Calculated properties

| crystal | space group | theory | remark | mh* (harmonic average over directions) [m_e] |
|---|---|---|---|---|
| GeSc2Se2Te2 | I-4m2 | DFT (PBEsol) | doubtful: the gap is so narrow that the bands may be inverted | 0.243 |